Calculations on P2Te2S (R-3m) with rev-vdW-DF2 (remark: doubtful) yield an electron band mass of 0.10 m_e.

With DFT-LDA, we obtain for bismuth selenide iodide (P2₁/m, #11) (+1% biaxial strain parallel to (100), zero out-of-plane strain) an electron band mass of 0.22 m_e.